Calculated properties

[r2SCAN+rVV10] a free-standing (011) film of 8 cation layers cut from polar orthorhombic (Pca21) ZrO2, polar axis c, at +1.5% biaxial strain, with 1 × (OH⁻ added on the positive face and H⁺ added on the negative face) per 39 Å² cell (remark: not checked against measurements): in-plane stress σ along the 5.35 Å cell vector (bulk reference at the same strain, + tensile, − compressive) = 5.43 GPa, yy component of the bulk stress tensor at equal strain (x along the 5.35 Å cell vector, z along the film normal, positive for tension) = 4.62 GPa, magnitude of the in-plane shear stress along the 5.35 Å cell edge in the bulk crystal at the same strain = 0.01 GPa, surface stress f along the 5.35 Å cell axis (f > 0 for tension) = -0.22 N/m, tension-positive surface stress at right angles to the cell's 5.35 Å side = 3.45 N/m, shear surface stress along the 5.35 Å cell edge (absolute value) = 0.02 N/m